Task: estimate the r2SCAN result for Y2Zr3Pt6Sb6 (Cm).
Answer: net magnetic moment 0.0 μB per atom

Task: estimate the r2SCAN+U result for Na2PbNiO4 (P2/c).
Answer: formation energy -1.5 eV per atom

Task: estimate the r2SCAN result for IrOs2SbTe5 (Pnma).
Answer: net magnetic moment 0.0 μB per atom

Q: What does r2SCAN+U give for Cu3O2 (Cmmm)?
A: The shear modulus is 12 GPa and the Young's modulus is 34 GPa.

Task: estimate the r2SCAN result for LuGeAsTe4 (Pnma).
Answer: density 6.20 g/cm³, energy above competing phases 68 meV/atom and cohesive energy 3.40 eV/atom

Q: What does r2SCAN give for Ti3NbC2N2 (P4/mmm)?
A: The formation energy is -1.4 eV per atom.

Task: estimate the Boltzmann equation in r2SCAN+rVV10 result for W3Si4O8S6 (P-62m) (temperature: 300).
Answer: mean lattice thermal conductivity in r2SCAN with dispersion forces at 300 K 52.8 W/(m K), mean width of the phonons, as a share of their frequency, at 300 K by the Boltzmann equation in r2SCAN 0.52 % and share of the lattice thermal conductivity that is tunnelling between modes at 300 K by the Boltzmann equation in r2SCAN 1.46 %

Q: What does r2SCAN give for MgCo2O4 (P4122) (remark: without scattering by spins)?
A: The lattice thermal conductivity along a at 300 K by the Boltzmann equation in r2SCAN is 30.35 W/(m K), the lattice thermal conductivity along b at 300 K by the Boltzmann equation in r2SCAN is 30.35 W/(m K), the lattice thermal conductivity along c at 300 K by the Boltzmann equation in r2SCAN is 31.98 W/(m K), the mean lattice thermal conductivity with one isotope of each element at 300 K by the Boltzmann equation in r2SCAN is 31.16 W/(m K) and the lattice thermal conductivity in its best direction at 300 K by the Boltzmann equation in r2SCAN is 31.98 W/(m K).

Q: What does AMSET without the carriers' screening of phonons (r2SCAN's bands fitted to HSE06's, with spin-orbit coupling) give for half-Heusler ZrPtSn (temperature: 900, bands: hse06, carriers: holes, doping: 19)?
A: The Seebeck coefficient with 10¹⁹ holes per cm³ at 900 K by AMSET is 488 μV/K, the peak power factor with holes at 900 K by AMSET is 45.1 μW/(cm K²), the peak power factor with holes at 900 K by AMSET along the best axis is 45.1 μW/(cm K²), the ratio of the best axis's peak power factor with holes at 900 K by AMSET to the worst axis's at that doping is 1.0 and the peak figure of merit with holes at 900 K for an assumed lattice is 1.80.

Task: estimate the r2SCAN+rVV10 result for Au3Sn2 (R-3m).
Answer: net magnetic moment 0.0 μB per atom

Q: What does r2SCAN give for LiPtGa (P63/mmc)?
A: The formation energy is -0.7 eV per atom.

Q: What does r2SCAN give for the (113) surface of Pd5Ag3Au4 (Pmm2)?
A: The surface energy is 1.2 J/m².

Q: What does r2SCAN give for Ba3Nb4O12 (Im-3m)?
A: The density is 6.09 g/cm³, the energy above competing phases is 11 meV/atom, the cohesive energy is 6.58 eV/atom and the states at Fermi level is 0.19 per eV per atom.

Task: estimate the r2SCAN+U result for V2Si2O7 (P-31m).
Answer: formation energy -2.8 eV per atom

Task: estimate the HSE06 with spin-orbit coupling where it matters, at 300 K result for NaSbO2 (C2/c).
Answer: density-of-states mass of the holes in HSE06 2.03 mₑ

Task: estimate the r2SCAN result for CoNi4(001) surface (I4/m).
Answer: surface energy 2.5 J/m²